compound & system & functional & remark & result \\
\hline
WCl5/α-Al2O3(0001) (clean surface) & molecular adsorbate, areal density 0.73 nm⁻² & r²SCAN+rVV10 & at best metastable, as a reacted form is lower in r2SCAN+rVV10; a bond of the surface opens & length of the shortest adsorbate-to-surface Cl-Al bond 2.23 Å; length of the shortest adsorbate-to-surface W-O bond 1.79 Å; largest change in W–Cl bond distance upon adsorption 0.355 Å \\
AlCl4 adsorbed on the Al/Ni termination of NiAl(110) & - & rev-vdW-DF2 & - & d(Cl_ads–Al_surf), shortest 2.52 Å; longest aluminum-chlorine bond length in the adsorbate 2.22 Å \\
atomic Cl adsorbed on bare AlN(10-10) & coverage 1.08 per nm² & r²SCAN+rVV10 & - & length of the shortest adsorbate-to-surface Cl-Al bond 2.13 Å \\
CH3Cl adsorbed on Al-terminated RuAl(100) & - & rev-vdW-DF2 & - & d(Cl_ads–Al_surf), shortest 2.69 Å; longest carbon-hydrogen bond length in the adsorbate 1.10 Å; C-Cl bond length of the adsorbed species 1.81 Å \\